rev-vdW-DF2//r2SCAN+rVV10 gives the reaction C6H6N* + H2 → aniline + H* at a full inhibitor layer of aniline (bound by aniline → C6H6N* + ½ H2; 2.6 per nm²) on bare (110) face of molybdenum (A = 1.54 nm² per cell) (remark: r2SCAN+rVV10 missed its lab check on layers' densities and losses) a reaction energy (from the separated reactants to the adsorbed products) of -0.11 eV, a reaction energy (from the separated reactants to the separated products) of 2.20 eV, a reaction energy (from the separated reactants to the separated products, with the surface annealed) of 1.83 eV and a desorption energy of the gaseous product of 2.31 eV.

optB88-vdW//rev-vdW-DF2 gives the reaction cyclo[C(C(C)(CH2))CHCHC(CO)CHCH]* → cyclo[C(CC)CHCHC(CO)CHCH]* + CH2* on Ru(10-11) (remark: not checked against measurements) a reaction energy (each species adsorbed separately) of 0.20 eV.